{"formula": "Al8Sb7N", "sg": "F-43m, cubic", "xc": "r²SCAN+rVV10", "equilibrium crystal shape (ECS) elongation": 1, "particle flatness (Wulff model)": 1, "Wulff-shape surface energy Σγ_hkl A_hkl/ΣA_hkl [J/m2]": 0.528, "E_form (5 nm NP) [eV atom⁻¹]": -0.060, "Wulff shape sphericity Ψ": 0.92}
{"formula": "cubic CdSe", "sg": "F-43m, cubic", "case": "interstitial Mg (Mg_i)", "xc": "the study of a defect (r²SCAN, against HSE06's band edges)", "ΔE_f of the defect at midgap under optimal growth conditions for its formation [eV]": 0.04, "interstitial formation energy at mid-gap (elemental reference) [eV]": -1.38}
{"formula": "Pd3AuSn2", "sg": "P-3m1, trigonal", "xc": "DFT-r2SCAN", "calculated VBM–CBM gap [eV]": 0.0}
{"formula": "FeB-type LaCu", "case": "(211) facet", "xc": "r²SCAN+rVV10", "E_surf [J/m2]": 1.2}